DFT-PBEsol gives monoclinic AuCr2GaO4 (C2/m) ((001) plane strained biaxially by -1%) (remark: not the ground state) a volume of 11.4 Å³ per atom.
DFT-PBE predicts that SrCoOS (Pmmm) (at 6 GPa) has a lattice constant a of 3.906 Å, a lattice constant b of 3.963 Å, a lattice constant c of 4.389 Å, a density of 4.757 g/cm³, a mean distance to the nearest neighbour of 2.221 Å and a shortest distance from S to its first shell of neighbours of 2.195 Å.